Al2CS (space group I-42d), (110) surface, ending in Al over CS, from the bulk band edges by HSE06 hybrid DFT → E$_{vac}$ − E$_{VBM}$ 6.3 eV
(110) GaYO$_3$ surface (space group C2/c), O termination above Y, from the bulk band edges by HSE06 hybrid DFT → E$_{vac}$ − E$_{VBM}$ 7.4 eV
Nd2(C2O4)3·6H2O (space group P-1), (1-10) surface, ending in H over half a plane of O2H2, H, H, half a plane of O, H, half a plane of O, NdOH (out of NdO2H2), O and CO2, from the bulk band edges by r2SCAN+rVV10 (remark: 4f levels left out) → E$_{vac}$ − E$_{VBM}$ 6.0 eV
(10$\bar{1}$7) GeAs$_2$Se$_4$ surface (space group R$\bar{3}$m), half a layer of GeAs$_2$Se$_2$ termination above Se, from the bulk band edges by r2SCAN+rVV10 → E$_{vac}$ − E$_{VBM}$ 5.0 eV
(102) chalcopyrite copper aluminum sulfide surface, CuAlS$_2$ termination above CuAlS$_2$, from the bulk band edges by HSE06 hybrid DFT → E$_{vac}$ − E$_{VBM}$ 6.4 eV
(001) BiY$_3$O$_7$ surface (space group P$\bar{1}$), half a layer of Bi termination above O, from the bulk band edges by r2SCAN meta-GGA → E$_{vac}$ − E$_{VBM}$ 5.7 eV
(010) GaCd$_2$AgS$_4$ surface (space group Pmn2$_1$), S termination above Ag, from the bulk band edges by HSE06 hybrid DFT → E$_{vac}$ − E$_{VBM}$ 6.8 eV
Y4Zr3O12 (space group P-1), (112) surface, ending in O over O and 4 O, from the bulk band edges by r2SCAN meta-GGA → E$_{vac}$ − E$_{VBM}$ 6.6 eV